Computed values

Ti(CH3)2Cl2 adsorbed on an aluminum-terminated γ-TiAl(110) slab; rev-vdW-DF2 (remark: this method missed its lab check); ΔE_f [Ti(s), CH4(g), HCl(g), H2(g) reference]: -3.28 eV
bare amorphous InGaZnO4, surface Zn atom (bonded to 3 O, and to N of the adsorbate; 1.5 Å below the adsorbate-free surface's top heavy atom) beside intact adsorbed Zr(NMe2)4, coverage 0.86 per nm²; r²SCAN+rVV10 (remark: one small patch, and a learned potential made the glass; partly dissociated, with a bond stretched by over 18%); shortest Zn–O bond length: 1.96 angstrom; longest Zn-O bond distance: 2.02 angstrom; d(Zn–N_ads): 2.05 angstrom
HCl/Mo5Si3(110) (Si-terminated); detailed balance with unit sticking on r²SCAN+rVV10//rev-vdW-DF2 (remark: the same calculation in rev-vdW-DF2 missed its lab check on binding energies); log10 of the desorption rate constant in s⁻¹ at 200 °C: 11.7; log10 of the desorption rate constant in s⁻¹ at 300 °C: 12.0; log10 of the desorption rate constant in s⁻¹ at 400 °C: 12.2
(0001) surface of β-Si3N4 covered by 6.0 NH2 and 6.0 NH per nm², reaction N-MoCl4* + N2H4 → N-MoCl3(NHNH2)* + HCl (co-reactant's ligand exchange; following N-H* + MoCl5 → N-MoCl4* + HCl; the grafted Mo is bonded to one N of the surface; one surface proton has also moved), 1.50 nm² cell; rev-vdW-DF2//r²SCAN+rVV10 (remark: not checked against measurements); precursor-state adsorption energy before reaction (negative = bound): -0.93 eV; energy change on going from the separated reactants to the separated products: 0.52 eV; ΔE_rxn from the separated reactants to the separated products, at the most favourable site found: 0.36 eV; ΔE_rxn from the separated reactants to the adsorbed products, prior to desorption: 0.17 eV; energy required to desorb the gaseous product: 0.35 eV
Mo(110) (clean surface), reaction MeSH → SMe* + H* (by S-H scission; MeSH = methanethiol), 1.12 nm² cell, gas at 10 Pa; transition-state theory on rev-vdW-DF2//r²SCAN+rVV10 (remark: this method missed its lab check on sticking probabilities; with estimated vibrations); log10 of the rate constant from the adsorbed state in s⁻¹ at 250 °C: 12.0
Si(100)-2×1:Cl, with a single Cl on every dimer atom, reaction Cl* + Si2H6 → SiH3* + SiH3Cl, 1.18 nm² cell; HSE06-D3(BJ)//r²SCAN+rVV10 (remark: r2SCAN+rVV10 missed its lab check on barriers; a higher saddle may lie on the way; the saddle covers only part of the step); apparent barrier (transition state vs. separated reactants): 2.03 eV
reaction Ir(Me-amd)(CO)2* + H* → Ir(CO)2* + HMe-amd* on Ir(111), HMe-amd: N,N'-dimethylacetamidine, Me-amd: N,N'-dimethylacetamidinate; r²SCAN+rVV10//rev-vdW-DF2 (remark: this method puts whole depositions too far uphill); ΔE of reaction with adsorbates at infinite separation: 0.00 eV
O vacancy near the SiO2/4H-SiC interface on the polar basal-plane faces, 3.8 Å into the amorphous SiO2 from interface 2, the C face, (000-1), of 4H-SiC against SiO2, at a site bonded to 2 Si; HSE06 (remark: one site in one model); total spin magnetic moment (q = +1): 1 Bohr magnetons; shortest distance between Si atoms on opposite sides of the vacancy, charge state +1: 5.04 angstrom; largest Hirshfeld-projected spin on any one atom, an Si atom, charge state +1: 0.70 Bohr magnetons